HSE06 on r2SCAN geometries run on InGaZnO4 in the amorphous state, O atom (bonded to 1 In and 2 Zn; 2.91 Å from the defect) at an O vacancy (charge 0; the missing O was bonded to 1 In, 1 Ga and 1 Zn; nearest metals In at 1.6 Å, Ga at 1.7 Å, Zn at 2.2 Å, Zn at 3.0 Å and Ga at 3.6 Å) (remark: such values missed their lab check; a learned potential made the glass) finished: C_Q(¹⁷O) = 5.60 MHz
RPBE on r2SCAN geometries run on Ti2N (P42/mnm), dissolved Pt, chemical potentials bounded by the elemental phases or spontaneous vacancy formation, competing compounds not considered (remark: not checked against measurements) finished: activation energy for interstitial diffusion at equilibrium under Ti-rich conditions, referenced to the most stable site = 1.79 eV, activation energy for interstitial diffusion at equilibrium under N-rich conditions, referenced to the most stable site = 3.22 eV
ωB97M-V/SMD//B3LYP-D4 run on aqueous GeH(OH)2-SiH3 + F⁻ reaction (Ge–Si cleavage, SiGe cluster model), associative pathway, 3 additional explicit waters, etchant concentration 1 mol/L (remark: this method missed its lab check) finished: electronic energy change on forming the reactant complex from the isolated reactants = -51.3 kJ/mol, electronic energy change from the separated reactants to the first transition state (forming the Ge-F bond) = -28.3 kJ/mol, electronic energy of formation of the first intermediate (adduct) from the isolated reactants = -38.0 kJ/mol, ΔE_elec of the Ge–Si bond-breaking transition state TS2 vs. separated reactants = 64.0 kJ/mol, electronic energy of the second intermediate (bond cleaved, new group on the central atom) relative to the separated reactants = 59.9 kJ/mol, electronic energy of TS3 (H transfer) relative to the separated reactants = 72.7 kJ/mol
PBE0-D3(BJ) on r2SCAN+rVV10 geometries run on amorphous SiO2 with one OH group to six Si (modelled as Si36O75H6), reaction Si-O + H2 → Si-H + H-O of one molecule with one Si-O bond, at one 1.63 Å bond picked for a low product, with the attacked Si bonded to 4 O, and the leaving O to 2 Si at an angle of 125° to the bond (remark: the same calculation in r2SCAN+rVV10 missed its lab check on reaction energies; the glass is a bond-switching model) finished: ΔE_r with respect to the isolated gas molecule and the empty glass host (exothermic if < 0) = 0.51 eV
r2SCAN+rVV10 run on gaseous tetraethylgermane (GeEt4), C atom (bonded to 2 H, C and Ge; one of 4 alike), isolated molecule finished: C-H bond distance = 1.09 Å, bond length d(C-C) = 1.53 Å, C-Ge bond distance = 1.96 Å
HSE06 hybrid DFT run on baddeleyite-type HfO2, complex of lanthanum on the hafnium site and a vacancy on the oxygen sublattice, charge 0, spin 1/2, on the O site with 3 Hf at a mean 2.08 Å, about C1 symmetry, nucleus: Hf with 7 O at 2.03 to 2.26 Å, 3.52 Å from the atom with the most spin finished: net spin within the atom's Voronoi cell = 0.005 electrons, N_d↑ − N_d↓ in the atom's PAW sphere = 0.003 electrons
r2SCAN meta-GGA run on TaN (P-62m), Ta migration by the vacancy mechanism, self-diffusion finished: ΔV_rel (ground state) = -3.7 Å^3, relaxation volume at the saddle point = -1.0 Å^3
TASK on r2SCAN geometries run on crystalline Si3Ge (P-4m2) with 7.5×10²⁰ cm⁻³ of Te impurities at 2.08% Si-site occupancy, ordered alloy, periodic array of neutral dopants, site beside 2 Si and 2 Ge, at the undoped r2SCAN lattice, site symmetry mm2, no spin-orbit coupling (remark: not checked against measurements) finished: theoretical undoped band-gap energy E_g0 = 0.757 eV
LAK on r2SCAN geometries run on amorphous In-Ga-Zn oxide (In:Ga:Zn = 1:3:2), O atom (bonded to 2 In and 1 Ga at 1.87 to 2.48 Å), defect-free, quenched sample 1 (remark: such values missed their lab check; a learned potential made the glass) finished: C_Q(¹⁷O) = 4.77 MHz
r2SCAN+rVV10 run on wurtzite AlN with Sr on 4.17% of the cation sites and Ge on 4.17% of the cation sites, stress-free, one quasi-random Al44Sr2Ge2N48 cell, single domain (remark: this method missed its lab check) finished: piezoelectric coefficient d33 = 5.5 pm/V, piezoelectric coefficient d31 = -2.2 pm/V, piezoelectric coefficient d15 = -3.4 pm/V, clamped-film piezoelectric coefficient d33,f along c = 4.16 pm/V
r2SCAN+rVV10 run on rutile TiO2 with 2 Al for Ti and 1 O vacancy in 8 formula units, lowest arrangement found, (110) film strained 50% of the way to the lattice of IrO2, space group Cm (remark: not checked against measurements) finished: strain energy E_strain relative to the zero-stress cell = 36.2 meV per formula unit, average in-plane stress (tensile positive) = 6.3 GPa, imposed in-plane lattice strain via the basal cell edge (+ = tensile) = -0.66 %, in-plane misfit strain from the c lattice constant (tensile positive) = 3.51 %
DD-PBE0 on HSE06 geometries run on Si, complex of a substitutional aluminum impurity and a substitutional sulfur impurity, charge 0, spin 1/2, about Cs symmetry, nucleus: Si with 1 S at 2.30 Å and 3 Si at 2.34 to 2.38 Å, 4.16 Å from the atom with the most spin, mean of 2 alike finished: net spin within the atom's Voronoi cell = 0.045 electrons
r2SCAN+rVV10//rev-vdW-DF2 run on reaction of surface-bound Mo(NH2)F4 with one hydrogen adatom that leaves Mo(NH2)F3 and HF adsorbed on the Mo/N-terminated (001) face of beta-phase Mo2N (remark: the same calculation in rev-vdW-DF2 missed its lab check; may include the slab's own magnetism; the barrier may be too low, as DFT didn't follow the whole path) finished: transition-state energy relative to the separately adsorbed reactants = 2.30 eV
r2SCAN+rVV10 run on initially bare bixbyite-type In2O3(111) after O → 2 Br exchange at 6.8 O sites per nm², reaction O(surface) + 2 HBr(g) → 2 Br(surface) + H2O(g), surface unit cell of 1.78 nm² (remark: not checked against measurements; a rebuilt layer, which a real surface needn't reach) finished: mean differential reaction energy over the range from zero to this coverage = -1.83 eV, average ΔE of reaction over the coverage range from 5.1 per nm² to the present coverage = -1.00 eV
RPBE on r2SCAN geometries run on Rh (Fm-3m), extrinsic stacking fault on (111) (remark: not checked against measurements) finished: planar fault energy = 186 mJ/m²
RPBE//rev-vdW-DF2 run on an adlayer of CH3O on Si-terminated NiSi2(111), 1.15 nm² cell (remark: not checked against measurements; the surface itself rearranges) finished: average formation energy ΔE_form per adsorbed species at 8.7 adsorbates/nm², with gaseous CH4, H2O and H2 as references = 0.98 eV, average formation energy ΔE_form per adsorbed species at 9.5 adsorbates/nm², with gaseous CH4, H2O and H2 as references = 1.14 eV
r2SCAN+rVV10 run on OH-terminated amorphous SiO2 (4.1 OH nm⁻²), Mo(CO)6 adsorbed on a full inhibitor layer of HCOOH (bound by HCOOH + OH* → CHO2* + H2O; 4.1 per nm²), 1.45 nm² surface unit cell (remark: not checked against measurements; one patch of a glass that a learned potential made; the slab has a lower form) finished: adsorption energy of the intact molecule, negative when bound = -0.55 eV
r2SCAN+rVV10 run on rock salt Ga0.75Sc0.25N with In on 8.33% of the cation sites, stress-free, one quasi-random Ga32Sc12In4N48 cell finished: ECN of Ga = 5.9, average length of bonds to Ga = 2.134 Å, ECN of Sc = 5.9, average length of bonds to Sc = 2.202 Å, ECN of In = 5.9, average length of bonds to In = 2.235 Å
r2SCAN+rVV10//rev-vdW-DF2 run on an adlayer of CH3CH(CH2)CH3 on Al-terminated θ-CuAl2(001), 1.46 nm² cell (remark: not checked against measurements; lies above a mixture of thinner and denser layers in rev-vdW-DF2) finished: average formation energy per adsorbate at a coverage of 2.1 nm⁻², relative to gas-phase CH4 and H2 = 2.28 eV
r2SCAN+rVV10 run on Br/Cu(111) with 4.6 Br atoms nm⁻² adsorbed on the originally clean surface, surface unit cell of 0.66 nm² finished: mean Bader charge (added Br bonded to 3 Cu, in an hcp hollow) = -0.43 e, mean Br-Cu bond length (added Br bonded to 3 Cu, in an hcp hollow) = 2.491 Å
transition-state theory on r2SCAN+rVV10 run on clean tungsten (110) surface, tetrakis(dimethylamido)hafnium adsorbed on a full inhibitor layer of methanethiol (bound by MeSH → CH3S* + ½ H2; 8.1 per nm²), 1.48 nm² surface unit cell (remark: not checked against measurements; with estimated vibrations) finished: Arrhenius desorption activation energy of the intact molecule at 250 °C = 0.68 eV, log10 of the prefactor of molecular desorption in s⁻¹ at 250 °C = 19.1, 150 °C rate constant for desorption as the intact molecule, as log10(k/s⁻¹) = 10.9, 250 °C rate constant for desorption as the intact molecule, as log10(k/s⁻¹) = 12.5
r2SCAN meta-GGA run on CoSi (P213), interstitial oxygen (O_i) diffusion, at the highest-energy saddle point for 3D diffusion, O coordinated by 2 Si and 1 Co finished: Bader charge on O = -1.56 e, O Bader volume = 8.4 Å^3
HSE06 hybrid DFT run on β-Si3N4, complex of carbon on the nitrogen site and a vacancy on the nitrogen sublattice, charge -1, spin 1/2, on the N site with 3 Si at a mean 1.73 Å and the N site with 3 Si at a mean 1.74 Å, about Cs symmetry, nucleus: N with 3 Si at 1.72 to 1.75 Å, 1.75 Å from the atom with the most spin, mean of 2 alike finished: integrated p spin density inside the atomic PAW sphere = 0.021 electrons
ωB97M-V//ωB97X-D3(BJ) run on gaseous IrCp(CNMe)⁻, anion of: (cyclopentadienyl)(methyl isocyanide)iridium finished: 2S+1 (ground state) = 2
HSE06//r2SCAN+rVV10 run on originally bare AlN(10-10) in which 4.3 N per nm² were replaced by 3 Br apiece, surface unit cell of 0.93 nm² (remark: a rebuilt layer, which a real surface needn't reach) finished: modification-induced vacuum level shift, measured against the potential deep inside the slab = 2.69 eV
transition-state theory on HSE06-D3(BJ)//r2SCAN+rVV10 run on Cu2O(100) with 5.6 bridging OH per nm² (a model of copper's native oxide), reaction O-H* + RuO4 → O* and (RuO4·H)*, 1.43 nm² cell, gas at 10 Pa (remark: r2SCAN+rVV10 missed its lab check on sticking probabilities; an electron probably moves on adsorption; its electronic state is in doubt) finished: decadic logarithm of the rate coefficient in s⁻¹ for reaction out of the adsorbed state at 250 °C = 6.5
B2GP-PLYP-D3(BJ)//ωB97X-D3(BJ) run on gas-phase dissociative ionization e⁻ + Cu(OH)(dmap) → Cu(dmap) + OH⁺ + 2 e⁻, dmap: 1-dimethylamino-2-propoxo (remark: not checked against measurements) finished: reaction threshold energy from thermochemistry at 0 K = 15.67 eV
r2SCAN + T-matrix and Boltzmann transport run on MgO, arsenic on the oxygen site, neutral charge state, 1 unpaired electron, defect concentration 1 × 10²⁰ cm⁻³ (remark: this method missed its lab check; leaves out scattering by the defect's spin or reorientation) finished: average phonon-defect relaxation rate 1/τ at 2 THz, force-constant change only = 2.1 ns⁻¹, average phonon-defect relaxation rate 1/τ at 3 THz, force-constant change only = 16 ns⁻¹, average phonon-defect relaxation rate 1/τ at 4 THz, force-constant change only = 82 ns⁻¹, average phonon-defect relaxation rate 1/τ at 6 THz, force-constant change only = 400 ns⁻¹, average phonon-defect relaxation rate 1/τ at 8 THz, force-constant change only = 210 ns⁻¹, average phonon-defect relaxation rate 1/τ at 12 THz, force-constant change only = 280 ns⁻¹
HSE06 hybrid DFT run on wurtzite ZnO (P63mc), interstitial Ar (remark: a lower state may be missing; the carriers may be the host's own; this method missed its lab check on levels) finished: zero-phonon energy for electron capture at a centre of charge +1 = 1.91 eV, reorganization energy for electron capture by the q = +1 defect = 0.91 eV, average phonon energy for electron capture in charge state +1 = 52 meV, lower-bound estimate of the Huang–Rhys parameter S for electron trapping in charge state +1 = 17.3, classical NMP barrier (e⁻ capture, initial charge state +1) = 0.28 eV, peak photon energy emitted if electron capture by the +1 charge state is radiative = 1.00 eV
PBEsol on r2SCAN geometries run on an extra Ru atom in amorphous Y2Si2O7, charge 0, mean over cells (remark: not checked against measurements; a learned potential made the glass; a saddle is unconfirmed) finished: diffusion barrier for 10 Å of travel starting at the global-minimum site = 2.55 eV
r2SCAN-D4//ωB97X-D3(BJ) run on dissociative ionization of gaseous Cu(O2CH)2 by electron impact to give Cu(O2CH), rearranged O2CH⁺ and 2 outgoing electrons (remark: not checked against measurements) finished: reaction threshold energy from thermochemistry at 0 K = 11.59 eV
ωB97M-V without VV10//ωB97X-D3(BJ) run on gaseous ZrCl3(acac), name: (acetylacetonato)trichlorozirconium finished: magnitude of the dipole moment = 7.93 D